{"formula": "single B dopant replacing a host atom 2.5 Å under the Cu(110) surface", "xc": "rev-vdW-DF2", "remark": "this method missed its lab check on pure metals; reference state: a whole plane shifted sideways, so it may depend on the slab's size", "energy of segregation from the corresponding site 3.7 Å deep to this site (negative if favorable) [eV]": -0.10}
{"formula": "InN (indium(III) nitride)", "sg": "P6₃mc", "case": "Y substituting for In at an IDB*-type inversion domain boundary on (101̄0), q = 0", "xc": "HSE06 on r2SCAN geometries", "remark": "not checked against measurements", "E_seg at the site nearest the fault plane, negative for binding [eV]": -0.037}
{"formula": "Si (elemental silicon)", "sg": "Fd3̄m", "case": "substitutional Te on the Si site at the (111) intrinsic stacking fault, q = 0", "xc": "r2SCAN (VASP)", "remark": "not checked against measurements", "E_seg at the site nearest the fault plane, negative for binding [eV]": -0.165, "Δγ per 1% of sites (dilute random solution estimate) [mJ/m²]": -2.2}
{"formula": "substitutional As at the Ta site 0.8 Å below the Si-terminated TaSi₂(101̄2) surface", "case": "off-site relaxation of As", "xc": "RPBE on rescaled rev-vdW-DF2 geometries", "remark": "the same calculation in rev-vdW-DF2 missed its lab check on pure metals; reference state: metastable, as a structure with a displaced host atom lies lower", "energy of segregation from the corresponding site 4.2 Å deep to this site (negative if favorable) [eV]": -2.75}